Calculations on Ga-site Ti in gallium(III) phosphide (charge state +1) with HSE06 (remark: from a small supercell, whose images affect the defect strongly) yield an interatomic separation r(Ti-P) for the 4 P atoms closest to Ti of 2.39 Å and a longitudinal force constant Φ$_{L}$(Ti–P) for the 4 P atoms nearest to Ti of 8.2 eV/Å².

Calculations on Al-site Ti in zinc blende aluminium phosphide (charge state +1) with PBEsol yield an interatomic separation r(Ti-P) for the 4 P atoms closest to Ti of 2.38 Å and a longitudinal force constant Φ$_{L}$(Ti–P) for the 4 P atoms nearest to Ti of 8.0 eV/Å².